DFT results

Within DFT-PBEsol, MgCd5S3Te3 (P3m1, No. 156) is found to have a G_Hill of 13.64 GPa, a Hill-averaged Young's modulus of 37.34 GPa, an elastic stiffness constant C11 of 66.00 GPa, an elastic stiffness constant C12 of 39.63 GPa, an elastic stiffness constant C13 of 34.09 GPa and an elastic stiffness constant C33 of 78.73 GPa.
MnPt5Sb (P4/mmm, No. 123) was studied in MACE-MPA-0 (machine-learned potential), where its bulk modulus K equals 189 GPa.
Within MACE-MPA-0 (machine-learned potential), ThCr2Si2-type NpCo2Si2 (remark: not the ground state) is found to have a G_Hill of 57.75 GPa, a Hill-averaged Young's modulus of 147.9 GPa, an elastic stiffness constant C11 of 163.0 GPa, an elastic stiffness constant C12 of 87.72 GPa, an elastic stiffness constant C13 of 83.74 GPa and an elastic stiffness constant C33 of 176.1 GPa.
BaCaRuInO6 (F-43m, No. 216) was studied in DFT-HSE06 (remark: not the ground state), where its formation enthalpy equals -1.92 eV/atom.
Al8Pb (I4/mmm, No. 139) was studied in DFT-HSE06, where its bulk modulus K equals 66 GPa.
Within EAM (force field), CoFe7 (Fm-3m, No. 225) (remark: doubtful: the cell is unstable against strain in DFT) is found to have a G_Hill of 28.85 GPa, a Hill-averaged Young's modulus of 79.96 GPa, an elastic stiffness constant C11 of 119.4 GPa, an elastic stiffness constant C12 of 115.5 GPa, an elastic stiffness constant C44 of 87.00 GPa and a ν (Hill average) of 0.386.
Within rev-vdW-DF2, α-Sn (Fd-3m, No. 227) is found to have a density of states within about 0.2 eV of the Fermi energy of 0.088 states/eV per atom.
Within LDA (VWN), Zr2IrRh3 (R-3m) is found to have a density of states within about 0.2 eV of the Fermi energy of 1.045 states/eV per atom.